Calculated properties

Q: What does DFT-PBEsol give for LaAgO2 in R-3m (at 5 GPa) (remark: without LO-TO splitting)?
A: The top optical phonon is 614 cm⁻¹.